{"compound": "(100)-oriented Zr3Ge surface", "space_group": "P4_2/n, tetragonal", "system": "top layer Zr, then Ge and Zr", "method": "r2SCAN meta-GGA", "E_vac − EF [eV]": 3.64}
{"compound": "(0001)-oriented SrCa3Mg8 surface", "space_group": "R3m, rhombohedral", "system": "top layer 3 Mg, then Ca, Mg, Ca, 3 Mg and Ca", "method": "r2SCAN meta-GGA", "E_vac − EF [eV]": 3.75}
{"compound": "(110)-oriented YHf2Sn surface", "space_group": "Cmcm, orthorhombic", "system": "top layer Y, then Sn", "method": "r2SCAN meta-GGA", "E_vac − EF [eV]": 3.14}
{"compound": "(210)-oriented La2InGe2 surface", "space_group": "P4/mbm, tetragonal", "system": "top layer a half-occupied layer of In, then Ge", "method": "r2SCAN meta-GGA", "E_vac − EF [eV]": 3.61}
{"compound": "(100)-oriented monoclinic TaS3 surface", "space_group": "P2_1/m, monoclinic", "system": "top layer S, then S, Ta, S, S, S, S and Ta", "method": "r²SCAN+rVV10", "E_vac − EF [eV]": 4.46}
{"compound": "(111)-oriented rock-salt ScS surface", "space_group": "Fm-3m, cubic", "system": "top layer Sc, then S", "method": "r2SCAN meta-GGA", "E_vac − EF [eV]": 4.03}
{"compound": "(0001)-oriented NiAs-type MoN surface", "space_group": "P6_3/mmc, hexagonal", "system": "top layer Mo, then N", "method": "r2SCAN meta-GGA", "E_vac − EF [eV]": 4.82, "experimental value": "MoN (phase not stated): work function = 5.33 eV (capacitor top electrode material)"}
{"compound": "LaNiGa2", "space_group": "Cmmm", "system": "(001) surface, ending in Ni2Ga3 over La2Ga", "method": "r2SCAN meta-GGA", "E_vac − EF [eV]": 4.55}